Within DFT (PBE), Sc2Pt3Si2(010) (space group Pbam) (8.7 Å thick layer) is found to have a D(E) averaged from about 0.2 eV below to about 0.2 eV above EF of 0.481 states/eV per atom.
Within DFT (LDA), rock-salt TiN (space group Fm-3m) is found to have a D(E) averaged from about 0.2 eV below to about 0.2 eV above EF of 0.389 states/eV per atom and a Fermi velocity averaged over the Fermi surface of 7.495 10⁵ m/s.
A freestanding sheet of 4Hb-tantalum(IV) selenide (space group P63/mmc) (2 layers thick) was studied in PBE+D3(BJ), where its D(E) averaged from about 0.2 eV below to about 0.2 eV above EF equals 0.669 states/eV per atom.
Within optB86b-vdW, CoPtGeSi(100) (space group P21) (14.4 Å thick layer) is found to have a D(E) averaged from about 0.2 eV below to about 0.2 eV above EF of 0.569 states/eV per atom.